Calculated properties

Crystal	Symmetry	Case	Method	Remark	Phonon frequency at 50% cumulative lattice thermal conductivity [THz]	Phonon MFP at 50% thermal conductivity accumulation [nm]
3C-SiC	F-43m	Cu on C's site, neutral, 3 unpaired electrons, 1e20 defects/cm³, 300 K, relaxation-time approximation	HSE06 (partly with r²SCAN force constants) + T-matrix and Boltzmann transport	the same calculation in r2SCAN missed its lab check; leaves out scattering by the defect's spin or reorientation; may not be converged in the phonon mesh; from a small supercell, whose images affect the defect strongly	2.1	2200
cubic ZnTe	-	nitrogen atom occupying a tellurium lattice site (NTe), charge -1, no free-carrier scattering, 1e20 defects/cm³, 300 K, relaxation-time approximation	r²SCAN + T-matrix and Boltzmann transport	this method missed its lab check on dopants that give free carriers; the defect's scattering is probably a little low	0.90	390